Simulation summary

DFT (r2SCAN) gives triclinic CsRbSb2O5 [P1] (remark: doubtful) a hole mass (harmonic mean over directions) of 4.964 m_e. mBJ gives monoclinic indium pyrosilicate [P21/m] (remark: doubtful) a hole mass (harmonic mean over directions) of 5.411 m_e. DFT (r2SCAN) gives orthorhombic RbHg2GaTe4 [I222] (constrained to the RbHg2InTe4 lattice) (remark: doubtful) a hole mass (harmonic mean over directions) of 1.213 m_e. DFT-PBEsol predicts that tetragonal KCdCl2Br [P4/mmm] (remark: doubtful) has a hole mass (harmonic mean over directions) of 0.505 m_e. DFT-PBEsol gives monoclinic LiIn2S3I [Cm] (constrained to the LiIn2Se3I lattice) (remark: doubtful) a hole mass (harmonic mean over directions) of 1.095 m_e. rSCAN predicts that trigonal NaLiZnS2 [P3m1] (ε_biax = +1.5% in the (0001) plane) has a hole mass (harmonic mean over directions) of 0.791 m_e, an energy relative to the unstrained cell of 2.818 meV/atom and a mean in-plane stress, positive in tension of 1.699 GPa. DFT (r2SCAN) gives hexagonal SnSSe [P63mc] a hole mass (harmonic mean over directions) of 0.705 m_e. GLLB-SC gives beta-Zn2V2O7 [C2/m] a hole mass (harmonic mean over directions) of 2.317 m_e.